Computed values

formula  case  method  remark  result
CHOH adsorbate on Ir(111) with a preadsorbed Me-amd density of 2.5 nm⁻²  1.61 nm² cell, Me-amd: N,N'-dimethylacetamidinate  RPBE//rev-vdW-DF2  the same calculation in rev-vdW-DF2 missed its lab check on clean surfaces  formation energy (against CH4(g), H2O(g) and H2(g)) 1.81 eV
SiHI2 adsorbed on Si-terminated NbSi2(10-12) precovered with 7.8 CH3 per nm²  1.53 nm² cell  optB88-vdW//rev-vdW-DF2  the same calculation in rev-vdW-DF2 missed its lab check on clean surfaces; the surface itself rearranges; the layer rearranges into a higher form than its reference, and a lower one may exist; an adsorbate has partly split; may include a further rebuilding of the surface  formation energy (against HI(g), SiH4(g) and H2(g)) -1.57 eV
N-on-O substitution close to the Al2O3/Al0.25Ga0.75N(0001) heterointerface  0.7 Å into the amorphous Al2O3 from interface 1, the Ga face, (0001), of Al0.25Ga0.75N against Al2O3, at a site bonded to 2 Al + 1 Ga, Fermi level at the VBM of Al0.25Ga0.75N, against N2 molecules and O2 molecules  r²SCAN  one site in one model; not checked against measurements  formation energy (charge +2) 4.40 eV; formation energy (charge +1) 4.44 eV; formation energy (charge 0) 5.05 eV; formation energy (charge -1) 6.95 eV
F_O in a-InGaZnO4  at an O site originally bonded to Ga at 1.82 Å, Zn at 2.01 Å, In at 2.11 Å, Fermi level at the conduction band minimum, against ½F2 and ½O2  HSE06  a learned potential made the glass; not checked against measurements; one site in one model; includes a lasting rearrangement of the glass  formation energy (charge +1) -0.70 eV
SiH2CH3 on Si-terminated tetragonal WSi2(112) with 12.9 preadsorbed O atoms per nm²  1.24 nm² cell  rev-vdW-DF2  this method missed its lab check on clean surfaces; the surface itself rearranges; may include a further rebuilding of the surface  formation energy (against CH4(g), SiH4(g) and H2(g)) -0.06 eV
Hf on In's site near the interface of amorphous HfO2 on amorphous In2O3  1.6 Å into the amorphous In2O3 from interface 1, at a site bonded to 6 O, Fermi level at the VBM of amorphous In2O3, against hcp Hf and tetragonal In  HSE06  one site in one model; a hybrid's energy for a metal is a doubtful reference; not checked against measurements  formation energy (charge +1) -8.39 eV
CCHCHCCO adsorbed on Pt(111)  -  RPBE//rev-vdW-DF2  the same calculation in rev-vdW-DF2 missed its lab check  formation energy (against CH4(g), H2O(g) and H2(g)) 7.78 eV
cyclo-[CH2CH2CH2CH2CH] on Al-terminated NiAl(100)  -  r2SCAN+rVV10//rev-vdW-DF2  the same calculation in rev-vdW-DF2 missed its lab check  formation energy (against CH4(g) and H2(g)) 3.40 eV
gallium on the silicon site near the interface of Si3N4 on polar-face Al0.25Ga0.75N  5.6 Å into the amorphous Si3N4 from interface 1, the metal face, (0001), of Al0.25Ga0.75N against Si3N4, at a site bonded to 4 N, Fermi level at the VBM of Al0.25Ga0.75N, against α-Ga and Si  HISS  one site in one model; a hybrid's energy for a metal is a doubtful reference; not checked against measurements  formation energy (charge 0) 1.66 eV; formation energy (charge -1) 3.79 eV
interstitial O2 molecule in amorphous In-Ga-Zn oxide (In:Ga:Zn = 1:1:2)  mean over sites beside voids, Fermi level at the conduction band minimum, against O2 gas  HSE06  a learned potential made the glass; not checked against measurements, and a related check on crystals missed; without dispersion  formation energy (charge -1) 0.35 eV; formation energy (charge -2) -0.20 eV
SiHCl2 adsorbed on Si-terminated tetragonal MoSi2(112) precovered with 14.5 F per nm²  1.24 nm² cell  optB88-vdW//rev-vdW-DF2  the same calculation in rev-vdW-DF2 missed its lab check on clean surfaces; the surface itself rearranges; the layer rearranges into a higher form than its reference, and a lower one may exist; an adsorbed state may be short-lived; the layer has a lower arrangement that the search missed; may include a further rebuilding of the surface  formation energy (against HCl(g), SiH4(g) and H2(g)) -1.54 eV; change in adsorption energy from the clean surface (positive if weaker) 1.19 eV
H/RuAl(100) (adatom, Al-terminated surface, preadsorbed CH3 at 6.5 nm⁻²)  1.07 nm² cell  r2SCAN+rVV10//rev-vdW-DF2  the same calculation in rev-vdW-DF2 missed its lab check on clean surfaces  formation energy (against H2(g)) -0.52 eV; change in adsorption energy from the clean surface (positive if weaker) -0.42 eV
CH2CCH/RhAl(110) adsorption system (Al/Rh-terminated, 5.9 Al(CH3)/nm² preadsorbed)  1.01 nm² cell  optB88-vdW//rev-vdW-DF2  the same calculation in rev-vdW-DF2 missed its lab check on clean surfaces; an adsorbed state may be short-lived  formation energy (against CH4(g) and H2(g)) 5.16 eV; change in adsorption energy from the clean surface (positive if weaker) 1.79 eV
N_O near the a-HfO2/a-InGaZn4O7 interface  6.5 Å into the amorphous InGaZn4O7 from interface 2, at a site bonded to 1 Ga + 1 In + 2 Zn, Fermi level at the VBM of amorphous InGaZn4O7, against N2 molecules and O2 molecules  HSE06  one site in one model; includes a wider rearrangement of the stack; not converged with the cell's size; not checked against measurements  formation energy (charge +2) 1.06 eV; formation energy (charge +1) 3.14 eV
HCOO adsorbed on Ru(0001) already carrying 2.9 PF3 adsorbates per square nanometre  1.02 nm² cell  rev-vdW-DF2  this method missed its lab check on clean surfaces  formation energy (against H2O(g), CH4(g) and H2(g)) 0.61 eV; change in adsorption energy from the clean surface (positive if weaker) -0.06 eV
atomic H adsorbed on Mo(321) precovered with 16.2 B per nm²  1.11 nm² cell  rev-vdW-DF2  this method missed its lab check on clean surfaces; the search may have missed a lower arrangement of the layer  formation energy (against H2(g)) -0.64 eV; change in adsorption energy from the clean surface (positive if weaker) 0.13 eV